Calculated properties

With DFT (PBEsol), we obtain for orthorhombic Ca₂Co₂CuO₅ (space group Amm2) (remark: doubtful) a DOS within ~0.2 eV of EF of 0.710 states/eV per atom and a DOS spin polarization near EF of -57.61 %. Calculations on rhombohedral CoNiGe₂Si₂ (space group R3m) (under 7.5 GPa) with rMS-RPBEl yield a DOS within ~0.2 eV of EF of 0.186 states/eV per atom. Calculations on trigonal VTiPtSe₆ (space group P3m1) (fixed VSnPtSe₆ cell) with r2SCAN+rVV10 yield a DOS within ~0.2 eV of EF of 0.402 states/eV per atom, a DOS spin polarization near EF of 55.33 % and a max. atomic spin moment ms of 1.623 μB. With r2SCAN+SOC, we obtain for tetragonal Au₄Si (space group I4/m) a DOS within ~0.2 eV of EF of 0.272 states/eV per atom. With DFT-LDA, we obtain for cubic PdAl₂ (space group Fm3̄m) (under 16 GPa) a DOS within ~0.2 eV of EF of 0.356 states/eV per atom and an avg. Fermi velocity vF of 10.92 10⁵ m/s. With WC, we obtain for hexagonal MoNi₅ (space group P6̄2m) (under 20 GPa) a DOS within ~0.2 eV of EF of 1.055 states/eV per atom. With BEEF-vdW, we obtain for Nb4ZnC2As (space group P-6m2) a DOS within ~0.2 eV of EF of 0.368 states/eV per atom. With HSE06 hybrid DFT, we obtain for RuCo2GeSi2 (space group Amm2) a DOS within ~0.2 eV of EF of 0.197 states/eV per atom, a DOS spin polarization near EF of 21.66 % and a max. atomic spin moment ms of 1.246 μB. Experimentally, Fe3Ga (Fm-3m) has an ordered moment of 2.18 μB (for Fe, 298 K, site D). Calculations on D019 Fe₃Ga with WC yield a DOS within ~0.2 eV of EF of 0.799 states/eV per atom, a DOS spin polarization near EF of 11.83 %, a max. atomic spin moment ms of 2.119 μB, a magnetocrystalline anisotropy energy (positive for an easy axis) of -0.157 meV/atom, a MAE density (easy axis if positive) of -2.137 MJ/m³ and a mL (most magnetic element) of 0.065 μB. Calculations on monoclinic Fe₃CoPt₂ (space group P2/m) (-2.4% (010) biaxial strain) with PBEsol+SOC yield a DOS within ~0.2 eV of EF of 0.595 states/eV per atom, a max. atomic spin moment ms of 2.759 μB and a maximum magnitude of the site-projected orbital moment of 0.059 μB. Calculations on Ti6CoPt (space group I4/mmm) (+2% biaxial strain in the (001) plane) with r2SCAN meta-GGA (remark: doubtful: the average over energy may be far from the value at the Fermi level itself, and can even change the other way) yield a DOS within ~0.2 eV of EF of 1.218 states/eV per atom. Calculations on hexagonal AgCuSe (space group P6₃/mmc) with DFT-LDA yield a DOS within ~0.2 eV of EF of 0.039 states/eV per atom. Calculations on trigonal CoPt₂Cu₂ (space group P3̄m1) (-1.2% uniaxial deformation along [0001]) with DFT (PBEsol) yield a DOS within ~0.2 eV of EF of 0.799 states/eV per atom, a DOS spin polarization near EF of -53.33 %, a max. atomic spin moment ms of 1.825 μB, a mL (most magnetic element) of 0.104 μB, an E_strain of 1.710 meV/atom and a uniaxial tensile stress (negative in compression) of -3.533 GPa. With WC, we obtain for tetragonal Pd₄Ag₂ZnCd (space group P4/mmm) a DOS within ~0.2 eV of EF of 0.260 states/eV per atom. With DFT-LDA, we obtain for orthorhombic W₂MoGe₂Si₄ (space group Fmm2) (+1.5% shear, axes [001] and [100]) a DOS within ~0.2 eV of EF of 0.128 states/eV per atom. Calculations on Mn3Co4Pd (space group P-4m2) with rev-vdW-DF2 yield a DOS within ~0.2 eV of EF of 1.929 states/eV per atom, a DOS spin polarization near EF of 7.68 % and a max. atomic spin moment ms of 3.379 μB.